First-principles data

| formula | symmetry | functional | static relative permittivity |
|---|---|---|---|
| Rb2Ti2O5 | C2/m | HSE06 hybrid DFT | 11.3 |